Simulation summary

| Compound | Symmetry | Case | Method | Remark | Result |
|---|---|---|---|---|---|
| β-SiC | - | $\mathrm{Ir_{Si}}$ center, most stable geometry for each charge state | r²SCAN | not checked against measurements | lowest eigenvalue of the elastic dipole tensor in charge state 0 (positive for lattice expansion) 7.1 eV; intermediate principal elastic dipole component, charge 0 (sign convention: positive = expansive) 7.1 eV; highest principal component of the elastic dipole tensor, P$_{max}$ (charge state 0, positive for expansion of the host) 11.3 eV |
| monoclinic HfO2 | P21/c | Br on O's site, in its lowest form at each charge | DD-r2SCAN | not checked against measurements | minimum eigenvalue of the elastic dipole tensor P(q = +3), electron chemical potential at the VBM (positive for a defect that expands the host) 11.7 eV; intermediate principal value of the elastic dipole tensor (positive = expansive) for charge state +3, Fermi level at the VBM 13.7 eV; most positive principal value of the elastic dipole tensor for charge state +3, Fermi level pinned at the VBM (positive for an expansive defect) 24.3 eV |
| wurtzite AlN | P6$_{3}$mc | ($\mathrm{V_{Al}}$–$\mathrm{Ge_{Al}}$) defect complex, most stable geometry for each charge state | HSE06 | not checked against measurements | minimum eigenvalue of the elastic dipole tensor P(q = -2), electron chemical potential at the VBM (positive for a defect that expands the host) -7.5 eV; intermediate principal value of the elastic dipole tensor (positive = expansive) for charge state -2, Fermi level at the VBM 16.8 eV; most positive principal value of the elastic dipole tensor for charge state -2, Fermi level pinned at the VBM (positive for an expansive defect) 17.1 eV |
| monoclinic ZrO$_{2}$ | - | $\mathrm{Pt_{Zr}}$ center, most stable geometry for each charge state | DD-r2SCAN | the supercell may bias an open shell's anisotropy; not checked against measurements | minimum eigenvalue of the elastic dipole tensor P(q = +1), electron chemical potential at the VBM (positive for a defect that expands the host) -9.8 eV; intermediate principal value of the elastic dipole tensor (positive = expansive) for charge state +1, Fermi level at the VBM -1.1 eV; most positive principal value of the elastic dipole tensor for charge state +1, Fermi level pinned at the VBM (positive for an expansive defect) 8.8 eV |
| α-Al2O3 | R-3c | As on Al's site, in its lowest form at each charge | DD-r2SCAN | the supercell may bias an open shell's anisotropy; not checked against measurements | minimum eigenvalue of the elastic dipole tensor P(q = -1), electron chemical potential at the VBM (positive for a defect that expands the host) 10.6 eV; intermediate principal value of the elastic dipole tensor (positive = expansive) for charge state -1, Fermi level at the VBM 28.1 eV; most positive principal value of the elastic dipole tensor for charge state -1, Fermi level pinned at the VBM (positive for an expansive defect) 28.1 eV |
| beta-Si$_{3}$N$_{4}$ | P6$_{3}$/m | $\mathrm{Au_{Si}}$ center, most stable geometry for each charge state | HSE06 | the spin is unsure; not checked against measurements | minimum eigenvalue of the elastic dipole tensor P(q = -1), electron chemical potential at the VBM (positive for a defect that expands the host) 6.8 eV; intermediate principal value of the elastic dipole tensor (positive = expansive) for charge state -1, Fermi level at the VBM 18.5 eV; most positive principal value of the elastic dipole tensor for charge state -1, Fermi level pinned at the VBM (positive for an expansive defect) 25.8 eV |
| alpha-GaN | - | ($\mathrm{H_{i}}$–$\mathrm{P_{N}}$) defect complex, most stable geometry for each charge state | HSE06 | not checked against measurements | minimum eigenvalue of the elastic dipole tensor P(q = +1), electron chemical potential at the VBM (positive for a defect that expands the host) 20.5 eV; intermediate principal value of the elastic dipole tensor (positive = expansive) for charge state +1, Fermi level at the VBM 25.4 eV; most positive principal value of the elastic dipole tensor for charge state +1, Fermi level pinned at the VBM (positive for an expansive defect) 30.8 eV |
| InGaZnO4 | P2/m | Al on Ga's site next to interstitial F, with its cations ordered, in its lowest form at each charge | DD-r2SCAN | the supercell may bias an open shell's anisotropy; not checked against measurements | lowest eigenvalue of the elastic dipole tensor in charge state 0 (positive for lattice expansion) 3.2 eV; intermediate principal elastic dipole component, charge 0 (sign convention: positive = expansive) 11.2 eV; highest principal component of the elastic dipole tensor, P$_{max}$ (charge state 0, positive for expansion of the host) 13.9 eV |
| HfZrO$_{4}$ | Pc | $\mathrm{N_{i}}$ center, chemically ordered alloy, most stable configuration on the diffusion path | HSE06 | a rival form or path lies close; not checked against measurements | minimum eigenvalue of the elastic dipole tensor P(q = +3), electron chemical potential at the VBM (positive for a defect that expands the host) 6.8 eV; intermediate principal value of the elastic dipole tensor (positive = expansive) for charge state +3, Fermi level at the VBM 16.0 eV; most positive principal value of the elastic dipole tensor for charge state +3, Fermi level pinned at the VBM (positive for an expansive defect) 17.9 eV |
| c-Si | - | $\mathrm{Cl_{i}}$ center, most stable configuration on the diffusion path | HSE06 | the same calculation in r2SCAN missed its lab check | minimum eigenvalue of the elastic dipole tensor P(q = +1), electron chemical potential at the VBM (positive for a defect that expands the host) 5.0 eV; intermediate principal value of the elastic dipole tensor (positive = expansive) for charge state +1, Fermi level at the VBM 6.3 eV; most positive principal value of the elastic dipole tensor for charge state +1, Fermi level pinned at the VBM (positive for an expansive defect) 26.4 eV |